DFT-r2SCAN run on Sr2InTaO6 (space group P21/c) finished: density = 7.01 g/cm³, energy above competing phases = -42 meV/atom, cohesive energy = 6.05 eV/atom